Simulation summary

## OF2 (space group P4_2/mnm)
DD-r²SCANH results
calculated smallest direct gap: 3.731 eV